First-principles data

Task: estimate the r2SCAN result for Hf2TiZn (P4/mmm).
Answer: interband ε2 (3 eV) 16 and interband ε2 (5 eV) 8.0

Task: estimate the r2SCAN result for CaLaPd6 (P-6m2).
Answer: interband ε2 (0.5 eV) 57, interband ε2 (0.75 eV) 30, interband ε2 (1 eV) 21, interband ε2 (1.25 eV) 17, interband ε2 (1.5 eV) 14 and interband ε2 (2 eV) 16

Q: What does r2SCAN give for LaPd4In2Al (R-3m)?
A: The interband ε2 (3 eV) is 7.4 and the interband ε2 (5 eV) is 5.5.

Q: What does r2SCAN give for NiRhCuSb (F-43m)?
A: The interband ε2 (0.5 eV) is 19, the interband ε2 (0.75 eV) is 7.0, the interband ε2 (1 eV) is 8.7, the interband ε2 (1.25 eV) is 14, the interband ε2 (1.5 eV) is 14 and the interband ε2 (2 eV) is 7.5.